Computed values

* tetragonal CsO$_2$, (001) surface, 17.9 Å thick layer: DFT-PBEsol N(E) within ~0.2 eV of E$_F$ 2.169 states/eV per atom
* face-centered cubic Rh, (001) surface, 9.5 Å thick layer: DFT-PBE N(E) within ~0.2 eV of E$_F$ 1.506 states/eV per atom
* δ′-NbN (P63/mmc), (10-10) surface, 10.3 Å film: r2SCAN+rVV10 N(E) within ~0.2 eV of E$_F$ 0.414 states/eV per atom
* As$_2$Mo$_2$O (R$\bar{3}$m): DFT-r2SCAN N(E) within ~0.2 eV of E$_F$ 0.634 states/eV per atom
* Co (Fm-3m), (001) surface, 8.7 Å film: DFT-PBEsol N(E) within ~0.2 eV of E$_F$ 1.177 states/eV per atom, spin polarization around the Fermi energy -75.46 %, largest single-site spin moment (m$_{max}$) 1.823 μB
* TiGe2 (Immm), (010) surface, 7.0 Å film: DFT-r2SCAN N(E) within ~0.2 eV of E$_F$ 0.552 states/eV per atom
* Ga$_3$Ti, film with its surfaces parallel to the (100) planes, thickness ~8 Å, Ge replacing the outermost Ga atoms: DFT-r2SCAN N(E) within ~0.2 eV of E$_F$ 0.440 states/eV per atom
* rock-salt HfN (Fm-3m), (001) surface, 4.5 Å film: DFT-PBEsol N(E) within ~0.2 eV of E$_F$ 0.479 states/eV per atom
* IrPt4 (I4/m), (001) surface, 3.9 Å film: DFT (LDA) N(E) within ~0.2 eV of E$_F$ 1.602 states/eV per atom
* As$_2$CoNi (Pnnm): DFT-PBEsol N(E) within ~0.2 eV of E$_F$ 0.686 states/eV per atom
* NiAl (C2/m), (100) surface, 16.0 Å film: DFT-r2SCAN N(E) within ~0.2 eV of E$_F$ 0.547 states/eV per atom
* Si$_2$TiZr (Pmn2$_1$), (100) surface, 7.5 Å thick layer: RPBE N(E) within ~0.2 eV of E$_F$ 0.585 states/eV per atom